Simulation summary

Calculations on one H2O molecule in amorphous MgAl2O4 network (transition-state structure in one cell's limiting constriction, whose centre lies 1.65 Å from the nearest atom of the undistorted network, shortest contact 1.27 Å from guest H to host O) with r2SCAN+rVV10 (remark: a learned potential made the glass; bonds of the glass change; for the intact gas, which may also react with the glass; the gas reacts beyond the saddle) yield a Bader charge q_mol of the molecule of -0.18 e, a maximum intramolecular bond length d_max of 1.094 Å, a Δr_max of the host atoms of 1.19 Å, a host strain energy of 2.04 eV and a residual deformation energy of the host after guest removal of 0.23 eV. With r2SCAN+rVV10, we obtain for one N2 molecule in amorphous TiSi2O6 (at one cell's lowest site, centred 3.07 Å from the nearest atom of the undisturbed glass, closest contact N to O 2.94 Å, at rest) (remark: a learned potential made the glass) a Bader charge q_mol of the molecule of -0.01 e, an intramolecular bond length of 1.112 Å, a Δr_max of the host atoms of 0.10 Å and a host strain energy of 0.01 eV. With r2SCAN+rVV10, we obtain for one NH3 molecule in amorphous GeSe2 network (site of lowest insertion energy in one supercell, nearest atom of the unperturbed glass 3.22 Å from its center, tightest contact N–Ge 2.15 Å, thermal motion neglected) (remark: a learned potential made the glass; bonds of the glass change) a Bader charge q_mol of the molecule of 0.09 e, a maximum intramolecular bond length d_max of 1.029 Å, a Δr_max of the host atoms of 1.27 Å and a host strain energy of 0.74 eV. With r2SCAN+rVV10, we obtain for one triplet O2 molecule in borosilicate glass with an atomic ratio B:Si = 4:15 (modeled as Si30B8O72) (site of lowest insertion energy in one supercell, nearest atom of the unperturbed glass 3.13 Å from its center, tightest contact O–B 3.00 Å, thermal motion neglected) (remark: the glass is a bond-switching model; the search can miss sites where the gas takes an electron or reacts) a Bader charge q_mol of the molecule of -0.01 e, a molecular spin population as a fraction of that of the isolated molecule of 0.99, an intramolecular bond length of 1.224 Å, a Δr_max of the host atoms of 0.08 Å and a host strain energy of 0.00 eV. Calculations on one HF molecule in amorphous GeO2 network (site of lowest insertion energy in one supercell, nearest atom of the unperturbed glass 2.4 Å from its center, tightest contact H–O 1.45 Å, thermal motion neglected) with r2SCAN+rVV10 (remark: a learned potential made the glass) yield a Bader charge q_mol of the molecule of -0.02 e, an intramolecular bond length of 1.001 Å, a Δr_max of the host atoms of 0.35 Å and a host strain energy of 0.44 eV. Calculations on one N2 molecule in amorphous La2Si2O7 network (transition-state structure in one cell's limiting constriction, whose centre lies 1.74 Å from the nearest atom of the undistorted network, shortest contact 2.43 Å from guest N to host O) with r2SCAN+rVV10 (remark: a learned potential made the glass; bonds of the glass change; what the saddle joins is unconfirmed; a lower path may be missing; the top is approximate, as no saddle converged) yield a Bader charge q_mol of the molecule of -0.11 e, an intramolecular bond length of 1.114 Å, a Δr_max of the host atoms of 1.30 Å and a host strain energy of 1.39 eV. With r2SCAN+rVV10, we obtain for one N2 molecule in Si52N56H16 supercell representing Si-rich amorphous SiN:H with 13 at% H (site of lowest insertion energy in one supercell, nearest atom of the unperturbed glass 2.09 Å from its center, tightest contact N–H 2.23 Å, thermal motion neglected) (remark: the glass is a bond-switching model; for the intact gas, which may also react with the glass) a Bader charge q_mol of the molecule of -0.07 e, an intramolecular bond length of 1.114 Å, a Δr_max of the host atoms of 0.61 Å and a host strain energy of 0.18 eV. Calculations on one H2O molecule in amorphous CaMgSi2O6 (at one cell's bottleneck, centred 1.51 Å from the nearest atom of the undisturbed glass, closest contact H to O 1.24 Å, at the transition state) with r2SCAN+rVV10 (remark: a learned potential made the glass; bonds of the glass change; for the intact gas, which may also react with the glass; the gas reacts beyond the saddle; a lower path may be missing) yield a Bader charge q_mol of the molecule of -0.10 e, a maximum intramolecular bond length d_max of 1.121 Å, a Δr_max of the host atoms of 0.78 Å and a host strain energy of 1.53 eV.